First-principles data

formula	system	functional	remark	result
reaction SiH3CH3* → CH3* + SiH3* on Ru/Si-terminated CsCl-type RuSi(110) precovered with 6.2 CO per nm²	0.97 nm² cell	optB88-vdW//rev-vdW-DF2	the same calculation in rev-vdW-DF2 missed its lab check on clean surfaces' barriers; the surface itself rearranges	E_TS − E(separately adsorbed products) 1.52 eV; E_a,app (from the gas-phase reactant) 0.60 eV; change in apparent activation energy relative to the clean surface, both measured from the gas phase 0.71 eV
reaction AlH(CH3)2* → AlH(CH3)* + CH3* on Al/Rh-terminated RhAl(110) precovered with 3.0 PF3 per nm²	1.01 nm² cell	optB88-vdW//rev-vdW-DF2	the same calculation in rev-vdW-DF2 missed its lab check on clean surfaces' barriers; a bond is so stretched that an adsorbate may be little more than its pieces; the layer rearranges into a higher form than its reference, and a lower one may exist	E_TS − E(separately adsorbed products) 0.60 eV
reaction SiHCl3* → SiHCl2* + Cl* on Ni-terminated δ-Ni2Si(100) (axes b < a < c) precovered with 2.9 PF3 per nm²	1.05 nm² cell	RPBE//rev-vdW-DF2	the layer rearranges into a higher form than its reference, and a lower one may exist	E_TS − E(separately adsorbed products) 1.12 eV; E_a,app (from the gas-phase reactant) 0.69 eV; change in apparent activation energy relative to the clean surface, both measured from the gas phase 1.01 eV
NH3(ads) → NH2(ads) + H(ads) on acetylacetonate-covered Ir(211) (1.6 ligands/nm²)	1.82 nm² cell, acac: acetylacetonate	r2SCAN+rVV10//rev-vdW-DF2	the same calculation in rev-vdW-DF2 missed its lab check on clean surfaces' barriers; the layer has a lower arrangement that the search missed; counts from the reactant's rearranged layer; the search may have missed a lower arrangement of the layer	E_TS − E(separately adsorbed products) 1.69 eV
reaction H2* + O* → OH* + H* on Si-terminated Mo3Si(110) precovered with 14.8 O per nm²	1.35 nm² cell	r2SCAN+rVV10//rev-vdW-DF2	the same calculation in rev-vdW-DF2 missed its lab check on clean surfaces' barriers; the surface itself rearranges; the layer rearranges into a higher form than its reference, and a lower one may exist; the layer has a lower arrangement that the search missed	E_TS − E(separately adsorbed products) 2.72 eV
dissociation of adsorbed SiH2I2 into adsorbed SiH2I and I on the Cl-covered, Si-terminated TaSi2(10-12) surface (9.2 Cl nm⁻²)	1.53 nm² cell	RPBE//rev-vdW-DF2	the surface itself rearranges; the layer rearranges into a higher form than its reference, and a lower one may exist; the layer has a lower arrangement that the search missed; the barrier may be too high, as the path starts above the reactants' lowest state; counts from the reactant's rearranged layer; the top may be too high, as its layer is in a higher form than the reactant's; may include a further rebuilding of the surface; the layer is metastable; DFT didn't follow the whole path	E_TS − E(separately adsorbed products) 1.38 eV
Si2H6(ads) → 2 SiH3(ads) on Ru(10-15) with 8.9 preadsorbed O atoms per nm²	1.35 nm² cell	r2SCAN+rVV10//rev-vdW-DF2	the same calculation in rev-vdW-DF2 missed its lab check on clean surfaces' barriers; the layer rearranges into a higher form than its reference, and a lower one may exist; the search may have missed a lower arrangement of the layer	E_TS − E(separately adsorbed products) 3.68 eV; E_a,app (from the gas-phase reactant) -0.89 eV
reaction Si3H8* + Cl* → SiH3SiH2SiH2* + HCl* on Co/Si-terminated CoSi(100) precovered with 8.5 Cl per nm²	1.17 nm² cell	optB88-vdW//rev-vdW-DF2	the same calculation in rev-vdW-DF2 missed its lab check on clean surfaces' barriers; the surface itself rearranges; the layer rearranges into a higher form than its reference, and a lower one may exist; the barrier may be too high, as the path starts above the reactants' lowest state	E_TS − E(separately adsorbed products) 1.83 eV
N2O* → NO* + N* on ethylbenzene-precovered Mo(110) (1.7 molecules/nm²)	1.75 nm² cell, PhEt: ethylbenzene	rev-vdW-DF2	this method missed its lab check on clean surfaces' barriers; the search may have missed a lower arrangement of the layer	E_TS − E(separately adsorbed products) 2.65 eV; E_a,app (from the gas-phase reactant) -2.49 eV
elementary step SiH2Cl2* → SiH2Cl* + Cl* on the F-precovered (5.1 per nm²) Si-terminated PtSi(011) surface, axes b < a < c	1.58 nm² cell	RPBE//rev-vdW-DF2	the surface itself rearranges; the layer rearranges into a higher form than its reference, and a lower one may exist	E_TS − E(separately adsorbed products) 1.18 eV
dissociation of adsorbed SiH4 into adsorbed SiH3 and H on O-covered, Si-terminated tetragonal WSi2(112) (14.5 O nm⁻²)	1.24 nm² cell	r2SCAN+rVV10//rev-vdW-DF2	the same calculation in rev-vdW-DF2 missed its lab check on clean surfaces' barriers; the surface itself rearranges; the layer rearranges into a lower form than its reference; the layer has a lower arrangement that the search missed; the barrier may be too high, as the path starts above the reactants' lowest state; the layer rearranges into a higher form than its reference, and a lower one may exist; may include a further rebuilding of the surface	E_TS − E(separately adsorbed products) 2.56 eV